Computed values

| compound | space group | case | lab value | functional | remark | magnetic moment per atom [μB/atom] |
|---|---|---|---|---|---|---|
| PtCo2Fe3 | P-3m1 | - | - | DFT (PBE) | - | 2.1 |
| ReMoTe4 | P-6m2 | - | - | DFT (LDA) | - | 0.0 |
| V2CrRbO7 | P2/c | - | - | PBE+U | - | 0.3 |
| RuFeBr6 | - | sheet, -1.6% biaxial strain in its plane | - | hybrid DFT (HSE06) | doubtful | 0.5 |
| MnB2 | P6/mmm | -3.6% biaxial strain in the (11-20) plane, other dimensions held | unstrained MnB2 (P6/mmm): saturation moment per atom 0.19 μB (per Mn atom, corrected for Mn3B4 impurity) | optB88-vdW | not the ground state | 0.6 |
| VCrS2Se2 | P3m1 | - | - | DFT (LDA) | - | 0.1 |
| Pd2Mn | Pnma | biaxial ε∥ = +2%, (001) plane | - | DFT (LDA) | - | 0.0 |
| Fe2Mn | P-3m1 | - | - | DFT (PBE) | - | 1.7 |
| manganese aluminum | Pm-3m | - | - | DFT (PBE) | - | 0.9 |
| SrBi2Cr2O7 | C2 | - | - | DFT (r2SCAN) | - | 0.0 |
| CrTiNbN3 | P-3m1 | P-3m1 order with 0% unlike pairs | - | TPSS | - | 0.4 |
| Li2TaOsO6 | R3 | -1.2% biaxial strain in the (0001) plane | - | DFT (LDA) | - | 0.2 |
| Sn2VS6 | P-3m1 | - | - | r2SCAN+rVV10 | - | 0.1 |
| Sr2MnReO6 | Fm-3m | - | Sr2MnReO6 (double perovskite, P21/c): saturation moment per atom 0.28 μB (4.2 K, at 5 T) | DFT (r2SCAN) | - | 0.6 |
| NiCoFe2 | P4/mmm | (001) biaxial strain, ε∥ = +2%, ε⊥ = 0 | - | DFT (PBEsol) | - | 1.9 |
| MoPbO3Se | Amm2 | - | - | DFT (PBE) | - | 0.0 |